DFT results

A Zn atom (bonded to 4 O at 1.88 to 2.36 Å) in low-density a-InGaZnO$_{4}$ model with ρ = 5.24 g·cm⁻³ (defect-free, melt-quenched sample 3) was studied in r2SCAN with semicore states (remark: such values missed their lab check; a learned potential made the glass), where its ⁶⁷Zn quadrupole coupling constant (C_Q) equals 34.7 MHz.